Relaxed structures from a DFT study of interstitial Na at the threading mixed (a+c) dislocation in AlN (P63mc)

They can include metastable forms and reference structures, such as a clean host or a free molecule. Learned potentials proposed many of the starting structures, and made any amorphous part.

The defect in the dipole's cell (Al336N336Na, charge -1), relaxed in r2SCAN:
673
Lattice="18.421 -18.8895 1.8583 18.7425 18.8895 -2.6399 0 0 9.9566" pbc="T T T"
N 21.32 8.986 -1.517
N 22.908 11.657 -1.529
Al 27.487 7.236 -1.404
N 19.848 11.7 -1.399
N 16.715 11.763 -1.425
Al 25.942 9.855 -1.261
N 21.601 14.377 -1.251
N 15.449 14.567 -1.26
Al 13.487 9.984 -1.164
N 18.552 14.423 -1.196
Al 26.064 4.58 -1.052
Al 24.435 7.209 -1.079
Al 15.107 7.223 -1.002
Al 22.88 9.873 -0.989
Al 24.473 12.522 -1.004
Al 23.03 4.523 -0.852
Al 18.257 7.224 -0.881
Al 21.367 7.205 -0.908
Al 16.652 9.938 -0.925
Al 19.791 9.898 -0.876
Al 15.142 12.722 -0.884
N 20.424 17.107 -0.935
N 17.352 17.179 -0.89
Al 27.877 2.032 -0.796
Al 16.829 4.527 -0.803
Al 19.952 4.525 -0.776
Al 18.319 12.608 -0.753
Al 21.422 12.572 -0.798
Al 24.827 1.855 -0.701
Al 29.5 -0.456 -0.564
Al 34.496 0.987 -0.596
Al 31.401 1.221 -0.644
Al 18.668 1.828 -0.591
Al 21.752 1.825 -0.622
Al 26.597 -0.798 -0.451
Al 17.072 15.346 -0.522
Al 20.128 15.291 -0.533
N 31.878 4.675 -0.283
Al 18.944 18.022 -0.218
Al 28.24 -3.554 -0.14
Al 9.446 0.459 -0.068
Al 33.414 3.698 -0.069
N 7.097 4.411 -0.012
Al 6.562 0.782 0.067
Al 3.507 0.871 0.087
Al 13.176 -3.679 0.237
N 28.99 4.637 0.335
N 8.832 7.087 0.292
Al 5.435 3.539 0.398
N 10.395 9.89 0.432
Al 30.261 -6.067 0.497
Na 30.406 -2.717 0.55
N 10.381 4.268 0.48
N 27.442 7.248 0.475
N 8.732 -4.668 0.645
Al 8.625 3.438 0.605
N 11.968 7.115 0.646
N 25.904 9.88 0.623
Al 11.77 -6.374 0.716
Al 30.56 3.861 0.75
Al 7.194 6.206 0.696
N 7.182 -7.277 0.803
N 26.054 4.56 0.829
N 24.417 7.211 0.808
N 13.54 9.934 0.754
Al 29.021 6.396 0.893
N 15.131 7.195 0.912
N 22.859 9.888 0.903
N 24.427 12.561 0.883
Al 10.259 -9.023 0.985
Al 10.283 -3.872 1.012
N 32.694 -1.55 1.033
N 13.677 4.415 0.96
N 23.038 4.514 1.041
Al 10.366 6.13 1.036
N 18.271 7.213 1.022
N 21.367 7.203 0.988
Al 27.477 9.003 1.048
N 16.674 9.929 0.983
N 19.79 9.905 1.024
N 15.197 12.719 1.037
N 27.935 1.952 1.094
N 16.851 4.501 1.105
N 19.969 4.511 1.124
N 21.395 12.598 1.1
Al 8.752 -6.416 1.214
N 5.846 -4.577 1.185
N 31.42 1.414 1.249
N 24.847 1.84 1.198
Al 11.94 8.981 1.178
N 18.32 12.626 1.152
N 29.578 -0.547 1.329
N 34.515 1.069 1.305
N 12.499 1.618 1.326
N 15.599 1.77 1.307
N 18.689 1.808 1.311
N 21.772 1.809 1.278
Al 25.985 6.344 1.309
Al 13.547 11.765 1.349
N 26.597 -0.784 1.439
Al 27.625 3.742 1.383
Al 13.557 6.267 1.413
Al 24.415 8.983 1.379
N 20.101 15.331 1.365
N 17.086 15.381 1.385
N 7.808 -1.969 1.509
N 20.493 -0.9 1.508
N 23.56 -0.89 1.474
Al 12.156 3.449 1.535
Al 22.928 6.308 1.544
Al 15.081 9.025 1.466
Al 32.589 -3.354 1.62
N 4.75 -1.833 1.627
N 11.318 -1.331 1.633
N 14.342 -0.989 1.632
N 17.42 -0.911 1.557
Al 24.608 3.64 1.628
Al 16.713 6.321 1.598
Al 19.838 6.316 1.635
Al 18.227 9.017 1.596
Al 21.339 8.989 1.565
Al 22.927 11.649 1.559
Al 16.713 11.728 1.628
N 22.325 -14.39 1.721
N 19.21 -14.339 1.746
Al 7.404 -3.75 1.744
N 19.209 -3.609 1.735
N 22.276 -3.613 1.695
N 25.341 -3.587 1.724
N 28.302 -3.355 1.682
Al 34.319 -0.758 1.692
Al 15.317 3.591 1.712
Al 21.542 3.616 1.741
Al 19.85 11.683 1.68
N 18.916 18.068 1.678
Al 31.352 -0.466 1.818
N 9.418 0.489 1.795
Al 26.447 1.017 1.847
Al 18.444 3.62 1.768
N 33.39 3.796 1.804
Al 21.598 14.354 1.837
N 16.153 -14.273 1.907
N 20.928 -11.69 1.874
N 24.074 -11.743 1.924
N 22.535 -9.028 1.917
N 20.916 -6.319 1.854
N 24.03 -6.328 1.869
N 16.158 -3.629 1.857
Al 23.356 0.923 1.908
Al 29.562 1.36 1.908
Al 18.558 14.392 1.892
Al 15.527 14.465 1.931
Al 18.851 -17.975 1.986
N 17.833 -11.647 1.981
N 19.421 -8.995 1.953
N 25.681 -9.041 2.027
N 17.83 -6.307 1.953
N 27.186 -6.266 2.014
Al 4.426 -3.643 2.006
N 6.571 0.82 1.957
Al 14.123 0.842 2.006
N 3.527 0.901 1.984
Al 17.187 0.905 1.981
Al 20.268 0.912 1.956
N 16.339 -8.98 2.134
N 13.149 -3.756 2.103
Al 22.07 -1.797 2.149
Al 25.154 -1.761 2.13
Al 28.199 -1.614 2.102
Al 33.045 2.018 2.075
Al 20.411 17.079 2.145
Al 20.736 -15.296 2.233
N 14.774 -6.34 2.185
Al 18.996 -1.798 2.191
Al 11.178 0.528 2.178
Al 17.353 17.139 2.184
Al 17.667 -15.257 2.321
N 14.77 -11.608 2.26
Al 15.935 -1.819 2.276
Al 9.49 -1.476 2.339
Al 6.361 -1.014 2.295
N 5.456 3.573 2.304
Al 22.472 -12.618 2.426
Al 17.721 -4.505 2.443
Al 20.774 -4.508 2.353
Al 23.86 -4.505 2.351
Al 27.023 -4.4 2.426
Al 12.896 -1.966 2.397
Al 3.27 -0.92 2.365
Al 19.373 -12.582 2.461
Al 20.976 -9.905 2.505
Al 24.097 -9.933 2.538
N 13.268 -8.975 2.456
Al 19.392 -7.202 2.513
Al 22.487 -7.218 2.466
Al 25.631 -7.197 2.542
N 30.414 -6.211 2.457
N 8.64 3.441 2.495
N 30.421 3.73 2.522
Al 17.896 -9.881 2.621
N 11.719 -6.344 2.594
N 7.218 6.221 2.605
Al 16.318 -12.539 2.657
N 11.73 -11.6 2.677
Al 27.239 -9.953 2.728
Al 16.339 -7.203 2.691
Al 14.713 -4.551 2.653
Al 8.2 1.601 2.657
Al 5.122 1.746 2.672
Al 2.044 1.806 2.688
Al 28.794 -7.127 2.809
N 10.156 -3.661 2.781
Al 31.963 4.62 2.83
N 28.958 6.367 2.773
Al 14.84 -9.856 2.888
N 10.21 -8.998 2.865
N 27.428 8.981 2.931
Al 13.298 -7.211 3.016
Al 30.823 -4.368 3.019
N 10.419 6.125 2.958
Al 13.299 -12.487 3.052
N 8.698 -6.363 3.093
Al 11.71 -4.557 3.111
Al 7.101 4.377 3.051
N 11.979 8.96 3.096
N 27.527 3.667 3.249
N 25.932 6.312 3.195
Al 11.791 -9.858 3.275
N 13.588 6.246 3.324
N 24.378 8.967 3.268
N 13.592 11.772 3.259
N 12.143 3.453 3.429
Al 29.087 4.622 3.449
N 22.891 6.284 3.438
Al 8.803 7.086 3.352
N 15.107 9.018 3.378
N 22.91 11.656 3.449
Al 10.27 -7.252 3.46
N 32.605 -3.272 3.481
N 24.549 3.595 3.52
N 16.714 6.304 3.504
N 19.818 6.298 3.535
N 18.233 9.011 3.499
N 21.323 8.984 3.461
Al 10.369 9.901 3.49
N 16.741 11.734 3.54
N 7.305 -3.664 3.608
N 34.33 -0.69 3.582
N 15.298 3.567 3.619
N 21.499 3.585 3.64
Al 10.42 4.303 3.563
Al 27.487 7.236 3.574
N 19.854 11.697 3.58
N 31.357 -0.519 3.677
N 18.414 3.594 3.672
Al 11.949 7.135 3.705
Al 25.942 9.855 3.717
N 21.6 14.376 3.73
Al 8.853 -4.628 3.764
N 23.314 0.885 3.81
N 26.422 0.956 3.752
N 29.539 1.301 3.798
Al 13.505 9.948 3.828
N 18.545 14.419 3.795
N 15.469 14.458 3.812
N 18.871 -17.937 3.887
Al 7.231 -7.262 3.901
N 4.366 -3.595 3.896
N 14.098 0.804 3.901
N 17.153 0.87 3.88
N 20.227 0.879 3.857
Al 26.068 4.575 3.927
Al 24.437 7.208 3.9
N 22.04 -1.828 4.05
N 25.142 -1.795 4.034
N 28.258 -1.693 4.017
N 33.037 2.061 3.958
Al 13.653 4.462 4.021
Al 15.113 7.21 3.981
Al 22.882 9.872 3.99
Al 24.474 12.522 3.975
N 20.425 17.103 4.047
N 20.752 -15.267 4.134
N 18.958 -1.831 4.09
Al 32.764 -1.556 4.131
N 11.159 0.556 4.052
Al 23.034 4.521 4.127
Al 18.262 7.217 4.098
Al 21.369 7.203 4.071
Al 16.666 9.918 4.055
Al 19.795 9.896 4.104
Al 15.173 12.627 4.122
N 17.349 17.162 4.09
N 17.673 -15.215 4.215
N 15.895 -1.859 4.172
N 9.436 -1.375 4.239
N 6.307 -0.96 4.196
Al 27.892 2.014 4.195
Al 16.832 4.522 4.177
Al 19.955 4.522 4.203
Al 18.323 12.6 4.228
Al 21.424 12.571 4.183
N 22.481 -12.597 4.328
Al 5.863 -4.6 4.284
N 17.679 -4.534 4.335
N 20.752 -4.531 4.251
N 23.868 -4.527 4.255
N 12.878 -2.022 4.275
N 3.224 -0.872 4.264
Al 24.838 1.848 4.281
N 19.37 -12.56 4.357
N 20.966 -9.898 4.404
N 24.101 -9.932 4.444
N 19.364 -7.211 4.408
N 22.474 -7.226 4.37
N 27.065 -4.46 4.357
Al 29.599 -0.533 4.433
Al 34.527 1.019 4.394
Al 31.41 1.245 4.353
Al 12.502 1.687 4.396
Al 15.585 1.801 4.383
Al 18.672 1.826 4.388
Al 21.759 1.822 4.356
N 16.301 -12.509 4.542
N 17.872 -9.872 4.513
N 25.628 -7.22 4.457
N 14.65 -4.587 4.536
Al 26.653 -0.818 4.53
N 8.151 1.663 4.547
Al 17.047 15.335 4.488
Al 20.12 15.288 4.451
Al 17.387 -17.023 4.613
N 27.26 -9.971 4.643
N 16.294 -7.216 4.579
Al 7.757 -2.044 4.609
Al 17.411 -0.888 4.635
Al 20.488 -0.885 4.586
Al 23.571 -0.879 4.552
N 2.006 1.85 4.586
N 5.085 1.792 4.57
N 28.804 -7.174 4.72
Al 4.725 -1.866 4.706
Al 11.292 -1.208 4.729
Al 14.333 -0.946 4.708
N 31.881 4.689 4.696
Al 19.25 -14.368 4.828
Al 22.348 -14.416 4.795
N 14.8 -9.859 4.773
Al 19.211 -3.592 4.815
Al 22.293 -3.598 4.77
Al 25.418 -3.572 4.781
Al 18.937 18.015 4.757
N 13.254 -12.491 4.93
N 13.239 -7.237 4.899
Al 20.918 -6.305 4.931
Al 24.03 -6.311 4.943
N 30.377 -4.346 4.864
Al 16.163 -3.603 4.943
Al 28.64 -3.508 4.934
Al 9.448 0.459 4.91
Al 33.416 3.715 4.914
Al 16.216 -14.305 5.001
Al 20.945 -11.699 4.953
Al 24.071 -11.749 4.993
Al 19.436 -8.989 5.035
Al 22.536 -9.019 4.991
Al 17.84 -6.293 5.037
N 11.623 -4.636 4.978
Al 6.566 0.782 5.046
N 7.098 4.411 4.965
Al 17.871 -11.657 5.068
Al 25.665 -9.031 5.092
Al 27.175 -6.265 5.082
Al 3.514 0.872 5.066
N 11.742 -9.877 5.156
Al 16.369 -8.976 5.223
Al 13.178 -3.679 5.215
N 10.21 -7.281 5.338
Al 14.797 -6.32 5.28
N 28.975 4.649 5.309
N 8.831 7.085 5.268
Al 14.826 -11.625 5.352
Al 30.357 -6.181 5.428
Al 5.436 3.539 5.376
N 10.394 9.886 5.4
N 10.38 4.268 5.457
N 27.438 7.253 5.454
Al 13.312 -8.985 5.55
N 8.732 -4.668 5.624
Al 8.626 3.437 5.583
N 11.967 7.114 5.623
N 25.901 9.883 5.602
Al 11.77 -6.374 5.694
Al 30.55 3.899 5.721
Al 7.193 6.205 5.674
N 13.523 9.944 5.746
Al 11.787 -11.625 5.776
N 7.183 -7.277 5.781
N 26.052 4.559 5.808
N 24.415 7.212 5.786
N 13.677 4.416 5.938
Al 29.016 6.404 5.874
N 15.129 7.199 5.893
N 22.857 9.89 5.882
N 24.422 12.562 5.863
Al 10.259 -9.022 5.963
Al 10.283 -3.872 5.99
N 32.703 -1.534 6.014
N 23.04 4.511 6.02
Al 10.365 6.128 6.014
N 18.271 7.214 6.002
N 21.367 7.204 5.966
Al 27.474 9.007 6.027
N 16.673 9.93 5.963
N 19.787 9.908 6.003
N 15.162 12.661 6.024
Al 32.384 -3.387 6.129
N 27.936 1.949 6.08
N 16.851 4.502 6.084
N 19.97 4.511 6.103
N 18.299 12.625 6.131
N 21.387 12.6 6.079
Al 8.753 -6.416 6.193
N 5.846 -4.578 6.164
N 31.431 1.366 6.249
N 24.857 1.827 6.178
Al 11.932 8.979 6.162
N 29.569 -0.558 6.317
N 34.524 1.052 6.298
N 12.499 1.618 6.304
N 15.6 1.77 6.286
N 18.691 1.808 6.29
N 21.776 1.808 6.256
Al 25.982 6.344 6.287
Al 13.493 11.801 6.343
N 20.054 15.328 6.346
N 26.639 -0.836 6.421
Al 27.622 3.74 6.363
Al 13.555 6.268 6.392
Al 15.074 9.036 6.445
Al 24.413 8.984 6.358
N 16.956 15.373 6.371
N 17.359 -16.972 6.511
N 7.808 -1.97 6.488
N 17.423 -0.911 6.534
N 20.499 -0.9 6.485
N 23.574 -0.894 6.45
Al 12.156 3.449 6.514
Al 22.928 6.307 6.522
Al 21.336 8.992 6.544
Al 22.921 11.652 6.538
N 4.75 -1.835 6.606
N 11.319 -1.331 6.612
N 14.344 -0.989 6.61
Al 24.61 3.633 6.605
Al 16.712 6.324 6.577
Al 19.837 6.317 6.614
Al 18.223 9.02 6.576
Al 16.695 11.733 6.624
N 22.328 -14.389 6.699
N 19.215 -14.334 6.724
Al 7.403 -3.75 6.723
N 19.216 -3.608 6.712
N 22.296 -3.612 6.668
N 25.4 -3.59 6.678
Al 34.311 -0.778 6.677
Al 15.317 3.592 6.691
Al 18.445 3.621 6.746
Al 21.543 3.615 6.719
Al 19.838 11.689 6.659
N 18.882 18.059 6.654
N 20.92 -6.317 6.832
N 24.039 -6.328 6.849
N 16.161 -3.629 6.835
N 28.57 -3.498 6.84
Al 31.322 -0.538 6.799
N 9.419 0.488 6.772
Al 26.46 0.988 6.817
N 33.391 3.786 6.784
Al 21.57 14.358 6.813
Al 15.265 14.473 6.756
N 16.158 -14.265 6.887
N 20.929 -11.688 6.852
N 24.074 -11.744 6.901
N 19.422 -8.992 6.931
N 22.536 -9.026 6.894
N 17.832 -6.306 6.931
N 6.572 0.819 6.935
Al 20.269 0.912 6.933
Al 23.359 0.919 6.885
Al 29.57 1.348 6.865
Al 18.479 14.397 6.863
Al 18.864 -17.969 6.965
N 17.835 -11.644 6.96
N 25.679 -9.045 7.002
N 27.189 -6.298 6.988
Al 4.423 -3.643 6.986
Al 14.123 0.842 6.984
N 3.528 0.899 6.964
Al 17.188 0.905 6.959
Al 33.043 2.002 7.043
N 16.34 -8.977 7.112
N 13.15 -3.755 7.081
Al 22.075 -1.797 7.124
Al 25.161 -1.769 7.104
Al 28.256 -1.658 7.085
Al 20.388 17.078 7.121
Al 20.739 -15.294 7.211
N 14.771 -11.603 7.237
N 14.775 -6.339 7.163
Al 18.999 -1.797 7.168
Al 11.178 0.528 7.156
Al 17.312 17.125 7.163
Al 17.674 -15.247 7.302
N 30.399 -6.228 7.313
Al 20.783 -4.506 7.328
Al 23.88 -4.502 7.319
Al 15.937 -1.819 7.254
Al 9.49 -1.476 7.317
Al 6.36 -1.015 7.274
Al 3.268 -0.922 7.344
N 5.456 3.57 7.283
Al 19.375 -12.578 7.44
Al 22.472 -12.618 7.405
N 13.268 -8.973 7.434
Al 22.49 -7.215 7.446
Al 17.724 -4.503 7.42
Al 27.003 -4.45 7.382
Al 12.897 -1.966 7.375
Al 20.977 -9.904 7.483
Al 24.096 -9.935 7.516
Al 19.394 -7.2 7.491
Al 25.627 -7.21 7.532
N 8.64 3.439 7.473
N 30.422 3.734 7.486
Al 16.32 -12.533 7.635
Al 17.897 -9.878 7.6
N 11.718 -6.343 7.573
Al 14.714 -4.55 7.631
Al 8.2 1.599 7.635
N 7.215 6.215 7.582
N 11.727 -11.596 7.656
Al 27.238 -9.956 7.705
Al 16.34 -7.201 7.67
Al 5.122 1.744 7.65
Al 2.043 1.803 7.666
N 10.208 -8.996 7.844
Al 28.789 -7.14 7.796
Al 30.212 -4.386 7.826
N 10.154 -3.66 7.76
Al 31.966 4.614 7.807
N 28.959 6.368 7.753
N 8.829 8.901 7.762
Al 14.841 -9.853 7.866
N 10.419 6.122 7.936
N 27.427 8.982 7.91
Al 13.3 -12.475 8.032
Al 13.298 -7.209 7.994
N 32.147 -3.459 8.025
Al 7.1 4.374 8.029
N 8.696 -6.361 8.071
Al 11.71 -4.556 8.089
N 11.973 8.957 8.078
N 27.525 3.679 8.228
N 25.93 6.316 8.173
N 24.377 8.969 8.246
Al 11.79 -9.854 8.253
N 13.587 6.248 8.303
Al 8.8 7.078 8.331
N 13.522 11.844 8.259
Al 10.268 -7.25 8.438
N 12.143 3.453 8.407
Al 29.093 4.621 8.429
N 22.889 6.286 8.416
N 15.094 9.039 8.353
N 24.546 3.6 8.497
Al 10.421 4.302 8.542
N 16.709 6.311 8.481
N 19.815 6.301 8.514
N 18.223 9.022 8.479
Al 10.356 9.886 8.473
N 7.298 -3.663 8.588
N 34.246 -0.763 8.564
N 15.297 3.568 8.597
N 18.411 3.596 8.65
N 21.496 3.587 8.618
Al 8.85 -4.626 8.743
N 31.282 -0.579 8.685
N 26.407 0.964 8.719
Al 11.95 7.136 8.684
N 20.222 0.881 8.834
N 23.304 0.889 8.786
N 29.529 1.329 8.757
N 18.873 -17.942 8.866
Al 7.228 -7.259 8.88
N 4.349 -3.595 8.876
N 14.096 0.805 8.879
N 17.151 0.871 8.858
N 33.023 2.038 8.922
N 22.019 -1.827 9.025
N 25.099 -1.796 9.008
N 28.188 -1.667 8.977
Al 32.661 -1.694 9.045
N 11.158 0.556 9.031
Al 13.654 4.464 8.999
N 20.752 -15.269 9.113
N 15.891 -1.859 9.15
N 18.949 -1.831 9.067
N 17.674 -15.22 9.196
N 20.724 -4.534 9.225
N 23.788 -4.535 9.219
N 9.433 -1.375 9.217
N 6.3 -0.96 9.175
N 3.209 -0.874 9.243
N 19.369 -12.562 9.335
N 22.479 -12.601 9.306
N 22.461 -7.233 9.347
Al 5.853 -4.598 9.262
N 17.67 -4.535 9.312
N 26.79 -4.525 9.257
N 12.876 -2.022 9.253
N 20.963 -9.902 9.382
N 24.094 -9.941 9.423
N 19.358 -7.214 9.387
N 25.601 -7.246 9.44
Al 12.501 1.688 9.374
Al 15.583 1.803 9.36
N 16.3 -12.512 9.521
N 17.871 -9.874 9.491
N 14.646 -4.588 9.514
N 29.725 -4.559 9.524
Al 23.543 -0.873 9.532
N 8.148 1.662 9.525
N 5.08 1.791 9.549
Al 17.389 -17.029 9.594
N 16.292 -7.217 9.558
Al 7.752 -2.042 9.587
Al 17.405 -0.886 9.613
Al 20.475 -0.882 9.565
N 1.996 1.846 9.565
N 28.765 -7.227 9.707
Al 4.714 -1.865 9.684
Al 11.29 -1.208 9.707
Al 14.331 -0.945 9.686
Al 19.25 -14.37 9.807
Al 22.347 -14.418 9.774
N 14.799 -9.861 9.751
Al 19.196 -3.592 9.794
Al 22.25 -3.598 9.75
Al 25.29 -3.573 9.78
N 13.255 -12.494 9.909
Al 20.944 -11.701 9.931
N 13.238 -7.238 9.878
Al 20.911 -6.306 9.909
Al 24.014 -6.314 9.917
Al 16.158 -3.603 9.922
Al 16.215 -14.309 9.979
Al 24.069 -11.754 9.971
Al 17.87 -11.659 10.047
Al 19.434 -8.991 10.013
Al 22.532 -9.023 9.969
Al 17.837 -6.294 10.015
N 11.622 -4.636 9.956
N 11.742 -9.877 10.134
Al 25.659 -9.044 10.072
Al 27.147 -6.275 10.052
Al 16.368 -8.977 10.201
Al 14.827 -11.627 10.332
N 10.21 -7.281 10.317
Al 14.796 -6.32 10.259
Al 13.312 -8.986 10.529
Al 11.789 -11.625 10.755
N 17.339 -16.992 11.489
